DFT results

triclinic La4Se5S in #2 by r2SCAN → hole eff. mass (directional harmonic avg.) 1.100 mₑ, arithmetic mean of the Voigt and Reuss shear moduli 18.68 GPa, isotropic Young's modulus in the Voigt–Reuss–Hill (VRH) scheme 48.55 GPa, ν (Hill average) 0.300, polycrystalline longitudinal elastic wave velocity vl 3.693 km s⁻¹
rhombohedral In2PbI6 in #146 by r2SCAN → low-frequency dielectric constant 15.1
rhombohedral MgCd3S2Se2 in #160, ε_biax = +2% in the (0001) plane, all other strains zero by PET-OMat-S (machine-learned potential) → E_strained − E_unstrained 7.844 meV atom⁻¹, average in-plane stress (tensile positive) 2.765 GPa
Ba4AuGa in P4/mmm by r2SCAN → direction-averaged ωp 3.014 eV, ħω_p,ab 3.302 eV, Drude plasma energy ħω_p along the c axis 2.332 eV, bulk resistivity × MFP, directional mean 20.63 10⁻¹⁶ Ω m², resistivity–mean free path product in the basal plane 17.35 10⁻¹⁶ Ω m², (ρλ)_c 33.16 10⁻¹⁶ Ω m²
tetragonal Rb2Mg2AsBi in #99 by PET-OMat-S (machine-learned potential) → cell volume per atom 33.3 Å3/atom
trigonal YAlN2 in #156, biaxial ε∥ = -1.5%, (10-10) plane by HSE06 → calculated energy gap 2.93 eV
Gd3Pd5RhIn3 in Imm2 by PBEsol → magnetic moment 1.79 μ_B/atom
TaTiGe in I4/mmm by HSE06 (remark: without LO-TO splitting) → top zone-centre optical mode 410 1/cm
Ba2CuO4 in I4/mmm by HSE06 → cell volume per atom 14.8 Å3/atom
HfTi5W2Zn4 in I4/mmm by PBEsol → cell volume per atom 15.7 Å3/atom
tetragonal Ti3Mo2Al in #123 by HSE06 → near-Fermi-level density of states (DOS, window half-width ≈ 0.2 eV) 0.689 states/eV per atom
Pt4SiGe3 in Pmm2 by PBEsol → ΔHf 0.37 eV/atom
rhombohedral WTa2VC3 in #160 by r2SCAN → density 13.18 g/cm³, ⟨dNN⟩ 2.134 angstrom, lattice parameter along the a axis 3.059 angstrom, lattice parameter c 29.51 angstrom, ⟨d⟩ from the W site to its 3 NNs 2.094 angstrom
Hf2RhAu3 in P4mm, -0.5% uniaxial strain along [110] by PBEsol → near-Fermi-level density of states (DOS, window half-width ≈ 0.2 eV) 0.455 states/eV per atom, E_strained − E_unstrained 0.390 meV atom⁻¹, uniaxial tensile stress (negative in compression) -1.371 GPa
MgGeTe2 in R-3m by r2SCAN → ΔHf -0.46 eV/atom
ZrNi5As in P4/mmm, on the lattice of ZrPd5As by PBEsol → basal-plane resistivity due to electron-phonon scattering at 300 K 59.24 μΩ cm, phonon-limited resistivity along the c axis at 300 K 69.94 μΩ cm, λe-ph 0.290, conduction-electron mean free path at 300 K 4.487 nm